Calculated properties

According to RPBE + transition-state theory with a kT/h prefactor, silicon dangling bond backed by one germanium, one oxygen and one silicon atom near the interface of HfO2/SiO2 on Si0.5Ge0.5(001) strained to the silicon lattice (0.7 Å into the Si0.5Ge0.5 from interface 1, the upper (001) face of Si0.5Ge0.5 against SiO2, total charge 0, reaction: among the atoms of Si• + H2S, a step that breaks Ge-Si, Hf-S and S-H and forms Si-H and Si-S) (remark: one path at one site in one model; a more direct path may be much lower; not checked against measurements) has a log10 of the zero-point-energy-corrected forward reaction frequency in Hz (s⁻¹) at 125 °C of -12.0, a log10 of the zero-point-energy-corrected forward reaction frequency in Hz (s⁻¹) at 400 °C of -1.6, a log10 of the ZPE-corrected reverse rate constant in s⁻¹ at 125 °C of -13.0 and a log10 of the ZPE-corrected reverse rate constant in s⁻¹ at 400 °C of -2.2.
At the HISS + transition-state theory with a kT/h prefactor level, a regular Hf-O bond near the interface of amorphous HfO2 on monolayer WSe2 (2.4 Å into the amorphous HfO2 from interface 1, total charge 0, reaction: Hf-O + HF → Hf-F + H-O) (remark: one path at one site in one model; not checked against measurements) shows a log10 of the zero-point-energy-corrected forward reaction frequency in Hz (s⁻¹) at 125 °C of -0.3, a log10 of the zero-point-energy-corrected forward reaction frequency in Hz (s⁻¹) at 400 °C of 5.3, a log10 of the ZPE-corrected reverse rate constant in s⁻¹ at 125 °C of -3.8 and a log10 of the ZPE-corrected reverse rate constant in s⁻¹ at 400 °C of 3.3.
At the r2SCAN+rVV10 + transition-state theory with a kT/h prefactor level, a near-interface N dangling bond back-bonded to three Ga atoms in HfO2/GaN(0001) (1.2 Å into the GaN from interface 2, the N face, (000-1), of GaN against HfO2, total charge 0, reaction: N• + H2 → N-H + H) (remark: one path at one site in one model; the released atom ends up bonded, not free; not checked against measurements) shows a log10 of the zero-point-energy-corrected forward reaction frequency in Hz (s⁻¹) at 125 °C of 10.9 and a log10 of the zero-point-energy-corrected forward reaction frequency in Hz (s⁻¹) at 400 °C of 12.0.
According to HISS + transition-state theory with a kT/h prefactor, an O dangling bond (backed by two Al) near the interface of amorphous Al2O3 on monolayer WSe2 (1.3 Å into the amorphous Al2O3 from interface 1, total charge 0, reaction: O-H → bare O + H on a nearby anion) (remark: one path at one site in one model; may include a change elsewhere in the stack; not checked against measurements) has a log10 of the zero-point-energy-corrected forward reaction frequency in Hz (s⁻¹) at 125 °C of 7.0, a log10 of the zero-point-energy-corrected forward reaction frequency in Hz (s⁻¹) at 400 °C of 9.7, a log10 of the ZPE-corrected reverse rate constant in s⁻¹ at 125 °C of 8.3 and a log10 of the ZPE-corrected reverse rate constant in s⁻¹ at 400 °C of 10.4.